Calculated properties

## the aqueous cleavage of the Si-N bond of Si(CH3)3-NHSiH3 (a cluster model of SiCN) by HO2⁻ (keeping its O-O bond), 3 further explicit waters, etchant at 1 mol/L, direct path with no adduct
ωB97M-V/C-PCM//B3LYP-D4 results
remark: this method missed its lab check
Gibbs free energy of the reactant complex relative to the separated reactants at 25 °C: 34.3 kJ mol⁻¹
G(TS) − G(separated reactants) at 25 °C for forming Si-O, breaking Si-N and transferring H: 84.3 kJ mol⁻¹
Gibbs free energy change from the separated reactants to the product complex at 25 °C: -3.1 kJ mol⁻¹

## the reaction Ta(CH3)3(NH)Cl2* + H* → Ta(CH3)2(NH)Cl2* + CH4* on N-terminated ε-TaN(10-11)
RPBE//rev-vdW-DF2 results
remark: the path may rise further; a lower path, on which other bonds change too, may exist; only an estimate, as no saddle converged
energy barrier measured from the isolated adsorbed reactants: 1.51 eV

## amorphous multicomponent oxide with In, Ga and Zn cations in a mole ratio of 1:1:4, Zn atom (bonded to 4 O; 2.80 Å from the defect) at interstitial H (charge -1; as a hydroxyl; nearest metals Ga at 2.4 Å, Ga at 2.6 Å, Ga at 2.6 Å, Zn at 2.7 Å and Zn at 2.8 Å)
LAK on r2SCAN geometries results
remark: such values missed their lab check; a learned potential made the glass; it may ionize in a larger cell; metals trap two of the electrons, and in HSE06 such forms are almost never as stable as charge +1; includes a lasting rearrangement of the glass
C_Q(⁶⁷Zn): 24.1 MHz

## α-cristobalite SiO2(101) slab with single (Q3) silanols at a coverage of 4.9 nm⁻², O atom (in C12H21O5Ti; bonded to C and Ti; accepting an H bond from O; one of 2 alike) of the adsorbed product of the step O-Ti(C5Me5)(OMe)2* + O3 → O-Ti(OMe)2(C5Me5O3)* (earlier: Ti(C5Me5)(OMe)3 binds at O-H and loses OMe as MeOH), surface concentration Γ = 0.61 nm⁻²
PBEsol ΔSCF on r2SCAN+rVV10 geometries results
remark: not checked against measurements; the product may have lower forms
core-level O 1s binding-energy shift (relative to O bonded to C and Ti in gaseous Ti(C5Me5)(OMe)3): 0.90 eV

## EtOH adsorbed on bare rutile GeO2(110), not dissociated, surface concentration 0.93E14 cm-2
r2SCAN+rVV10 results
net charge of the adsorbed species by Bader partitioning: 0.11 e
vacuum level shift ΔE_vac due to adsorption: -1.04 eV

## dicopper oxide (space group Pn-3m), (Vac_O + N_O) complex, charge 0, Cs but nearly C2v symmetry, local vibrational mode: the 2nd highest of 3
DFT (r2SCAN) results
remark: its lab check passed, but had no case like this; a nearby empty level may soften the modes too much
ν_harm(¹⁵N) − ν_harm(¹⁴N) for isotopic substitution of the defect N: -17.7 1/cm

## 4H-carborundum, (F_i + Vac_Si) complex, at a cubic (k) Si lattice site, total spin moment 1 μB in the -2 charge state and 0 μB in the -3 charge state
HISS results
remark: such values missed their lab check
Franck–Condon relaxation energy in charge state -2 after a vertical transition from charge state -3: 0.52 eV
mean number of phonons emitted (Huang–Rhys factor) on relaxing in charge state -2 from the charge -3 geometry: 9.6
effective harmonic phonon energy of the q = -2 potential energy curve in the -2/-3 configuration coordinate diagram: 49 meV
Franck–Condon relaxation energy in charge state -3 after a vertical transition from charge state -2: 0.53 eV
mean number of phonons emitted (Huang–Rhys factor) on relaxing in charge state -3 from the charge -2 geometry: 9.7
effective harmonic phonon energy of the q = -3 potential energy curve in the -2/-3 configuration coordinate diagram: 49 meV

## beta-gallia, point defect Mn_Ga, octahedral Ga site, charge state +1, 3 unpaired electrons, no free-carrier scattering, 1×10²⁰ cm⁻³
HSE06 (partly with r2SCAN force constants) + T-matrix and Boltzmann transport results
remark: the same calculation in r2SCAN missed its lab check on dopants that give free carriers; leaves out scattering by the defect's spin or reorientation; the longest shear waves are probably too slow
average defect scattering rate of 1 THz phonons from mass contrast alone: 0.0035 ns⁻¹